Simulation summary

Q: What does r²SCAN give for Ca2Cu3Si2 in C2/m?
A: The hyperbolic bandwidth is 0.00 eV and the mean ε2 over 800–2500 nm (interband only, no Drude term) is 27.

Task: estimate the r²SCAN result for Ca2Ag5Au4 in Fmmm.
Answer: hyperbolic bandwidth 0.00 eV and mean ε2 over 800–2500 nm (interband only, no Drude term) 29